(10-1) Sc3CsS5 surface in C2/m
functional: r2SCAN+rVV10
surface energy: 0.6 J/m²

TaW2Mo2 in P4/nmm, (111) surface
functional: r2SCAN
surface energy: 3.4 J/m²

TiNi4As2 in P42/mnm, (211) surface
functional: r2SCAN
surface energy: 1.5 J/m²

(0001) WB2S4 surface in P-6m2
functional: r2SCAN+rVV10
surface energy: 0.1 J/m²

(110) Tc6Re8W9Ti9 surface in Fm-3m
functional: PBEsol
surface energy: 3.2 J/m²

(001) CsTeO3F surface in P21/c
functional: r2SCAN+rVV10
surface energy: 0.2 J/m²

(10-13) Rh2Ni2As5 surface in P-6m2, no spin
functional: r2SCAN
surface energy: 0.9 J/m²

LuPtAs in P-6m2, (0001) surface
functional: r2SCAN
surface energy: 1.3 J/m²

NaCa3Mn6O16 in Cm, (11-1) surface
functional: r2SCAN
surface energy: 0.9 J/m²

(010) Pt2NiHf3 surface in Cmcm, no spin
functional: r2SCAN
surface energy: 1.9 J/m²

(010) Au3Y surface in Pmmn
functional: r2SCAN
surface energy: 1.0 J/m²

(1-11) ZnCu2GeTe2S2 surface in P1
functional: r2SCAN+rVV10
remark: may be polar
surface energy: 0.6 J/m²

(130) TiZr2Si surface in P42/n
functional: r2SCAN
surface energy: 1.9 J/m²

(11-20) ZnMgTeSe surface in R3m
functional: r2SCAN
surface energy: 0.4 J/m²

LuCoScSbI2 in R3m, (11-20) surface, no spin
functional: r2SCAN+rVV10
surface energy: 0.9 J/m²

(001) lithium aluminum disulfide surface in P-4m2
functional: r2SCAN+rVV10
surface energy: 0.7 J/m²

(115) Al13Ti5Sc2 surface in P4/mmm
functional: r2SCAN
surface energy: 1.2 J/m²

(017) Cu4Ac3Si4 surface in Immm
functional: r2SCAN
surface energy: 1.0 J/m²

(10-12) Al3ScC3 surface in P63/mmc
functional: r2SCAN+rVV10
surface energy: 2.5 J/m²

(100) Al4Tb3PrCa4Te16 surface in P1
functional: r2SCAN+rVV10
remark: may be polar
surface energy: 0.5 J/m²

(10-14) Re3TaZr2 surface in R-3m
functional: r2SCAN
surface energy: 3.0 J/m²

(22-1) SnLa3LiTe3 surface in Cc
functional: r2SCAN+rVV10
surface energy: 0.7 J/m²

(2-1-13) C8O15S surface in R3
functional: r2SCAN+rVV10
surface energy: 0.1 J/m²

(0001) Sb4Te surface in R-3m
functional: r2SCAN+D4
surface energy: 0.2 J/m²

HfMoN in P4/nmm, (001) surface
functional: r2SCAN
surface energy: 1.6 J/m²

(111) rhodium orthophosphate surface in Cmcm
functional: r2SCAN
surface energy: 1.3 J/m²

(210) Sn2Os8Ti3Hf3 surface in Pm-3m
functional: r2SCAN+rVV10
surface energy: 3.2 J/m²

(010) HgBaSe2 surface in Pca21
functional: r2SCAN+rVV10
surface energy: 0.5 J/m²

(001) HgIrZr surface in Cmcm
functional: LDA
surface energy: 1.3 J/m²

(10-16) CuBa2Ra2AsS3 surface in P63/mmc
functional: r2SCAN
surface energy: 0.7 J/m²

BiCu2BS4 in I-4, (103) surface
functional: r2SCAN
surface energy: 0.2 J/m²

(010) SnCd30Se22S10 surface in Cm
functional: r2SCAN+rVV10
surface energy: 0.5 J/m²